First-principles data

With r2SCAN-D4//ωB97X-D3(BJ), we obtain for the gas-phase ligand exchange Ta(N(CH3)2)5 + SiH2Cl2 → Ta(N(CH3)2)4Cl + SiH2ClN(CH3)2 (remark: not checked against measurements) an enthalpy of the singlet transition state for step 1 of 2 relative to the separated reactants at 298 K of 14.6 kJ mol⁻¹.
With DD-PBE0 on HSE06 geometries, we obtain for Ti replacing Si paired with P replacing Si in β-Si3N4 (charge 0, spin 1/2, about C1 symmetry, nucleus: Ti with 4 N at 1.91 to 1.98 Å, part of the defect and with the most spin) (remark: not checked against measurements) a ⁴⁷Ti quadrupolar coupling constant of 34.7 MHz.
Calculations on perovskite SrTiO3 with 1 Na for Sr and 1 Nb for Ti in 8 formula units (one quasi-random cell, stress-free) with HSE06 on r2SCAN+rVV10 geometries (remark: not checked against measurements) yield a total energy relative to the perovskite end members (0.875 SrTiO3 + 0.125 NaNbO3) of 29.8 meV per formula unit.
With r²SCAN, we obtain for a C dangling bond (backed by three Si) with added SH near the interface of Al2O3 on 4H-SiC(0001) (1.1 Å deep in 4H-SiC, interface 2, C-face (000-1) 4H-SiC/Al2O3) (remark: one site in one model; the passivant also bonds to other atoms; its depth differs with its charge; this method missed its lab check) a bond length S-H (q = 0) of 1.343 Å, an ω_e of the S-H stretch, charge state 0 of 2558 cm⁻¹, an anharmonic ν̃(S–H) stretch, charge state 0 of 2413 cm⁻¹, a harmonic S–D stretching frequency, charge state 0 of 1836 cm⁻¹ and an anharmonic S-deuterium stretching vibrational frequency in the 0 charge state of 1762 cm⁻¹.
With one-shot HSE06 on r2SCAN+rVV10 orbitals and geometries, we obtain for a t-ZrO2 (101) slab in vacuum (P42/nmc, 6 cation layers) (hkl referred to a 3.6×3.6×5.2 Å cell, p(1×2) surface cell, clean surfaces, 2 Al substituting Zr and 1 O vacancy per 91 Å², dopants in cation layer 2) (remark: not checked against measurements; includes a move of the O vacancy to the surface; the k-mesh can miss a band edge) a vacuum level on the side nearer the dopants minus the valence band edge energy of 7.53 eV, an E_vac − E_VBM at the far surface of 8.05 eV, an electron affinity (EA) at the face closest to the dopants of 1.85 eV, an electron affinity of the far surface of 2.38 eV and a calculated bandgap energy (counting any surface states) of 5.67 eV.
With r²SCAN, we obtain for an interstitial S atom in MoN in Pnma (S on the N site with the host atom pushed off it, p(H2S) = p(H2) = 1 bar, assuming no compound formation) (remark: not checked against measurements; the defect's cell may have distorted, which slightly raises its energy; the small cell strains the interstitial, raising its energy) a log10 of the equilibrium concentration of dissolved S in atoms per host atom at 100 °C of -60.1, a log10 of the equilibrium concentration of dissolved S in atoms per host atom at 400 °C of -34.5 and a log10 of the equilibrium concentration of dissolved S in atoms per host atom at 800 °C of -22.4.
With DD-PBE0 on HSE06 geometries, we obtain for Sc on Si's site next to Si on C's site in 4H-SiC in P63mc (4H polytype, charge 0, spin 1/2, on the quasi-cubic site of C and the quasi-cubic site of Si, about C3v symmetry, nucleus: Si with 4 C at 1.90 Å, 3.22 Å from the atom with the most spin) (remark: the isotropic part lacks core polarization) a Si-29 contact hyperfine constant of -26.0 MHz and an A_dip(²⁹Si) (A∥ = A_iso + 2A_dip) of -0.36 MHz.
Calculations on the solution-phase equilibrium [Ca(C6H5O7)(H2O)5]⁻ ⇌ [Ca(C6H5O7)(OH)(H2O)3]²⁻ + H2O + H⁺ in water (ligand, in any protonation state: citrate) with PBE0-D3(BJ)/SMD//B3LYP-D4 with no outer waters and a literature proton hydration energy (remark: the same calculation in ωB97M-V/SMD missed its lab check; the method's mean absolute error on like measurements is 4.1 log units) yield a −log K_a at 25 °C of 16.8.
Calculations on a Zn atom (bonded to 4 O; 3.98 Å from the defect) at interstitial H (charge +1; as a hydroxyl; nearest metals Ga at 2.4 Å, Ga at 2.5 Å, Zn at 2.6 Å, Zn at 2.7 Å and Ga at 2.9 Å) in amorphous In-Ga-Zn-O (In:Ga:Zn = 1:3:6) with HSE06 on r2SCAN geometries (remark: such values missed their lab check; a learned potential made the glass) yield a C_Q(⁶⁷Zn) of 27.7 MHz.
With RPBE-D3//r2SCAN+rVV10, we obtain for SiMe3Cl adsorbed on hydroxylated monoclinic ZrO2(001), with 7.5 bridging OH per nm² (associative (non-dissociative) adsorption at 0.93 nm⁻²) (remark: not checked against measurements; at best metastable, as a reacted form is lower in r2SCAN+rVV10) an adsorption energy (negative if bound) of -0.56 eV.
With r2SCAN+rVV10, we obtain for the etch step CF4(g) → CF (on 3 Ta) + 3 F (each on 3 Ta) (CF4 breaking its C-F bond) on bare Ta(110) surface (cell area 1.23 nm²) a Bader charge of the reacting Ta atom at the transition state of 0.06 e, a Bader charge of the reacting C atom at the transition state of 2.38 e and a Bader charge of the reacting F atom at the transition state of -0.70 e.
Calculations on an O atom (neighbours Ga at 1.82 Å (which has 4 O), Ga at 1.90 Å (5 O), Ga at 1.92 Å (5 O)) in amorphous In-Ga oxide (In:Ga = 1:5) (defect-free, quenched sample 8, 1 eV broadening, energy scale calibrated to ZnO's measured peak) with r2SCAN with half a core hole (remark: not checked against measurements; a learned potential made the glass) yield an O K-edge XANES peak height (absolute cross section, peak 1 of 2) of 0.74 Mb and a X-ray absorption cross-section σ at the 2nd of 2 O K-edge peaks of 1.42 Mb.